According to GGA-PBEsol, tetragonal K2Rb2SSe [P4mm] has an optical extinction coefficient at a wavelength of 193 nm of 0.996 and a long-wavelength index of refraction (isotropic average) of 1.922.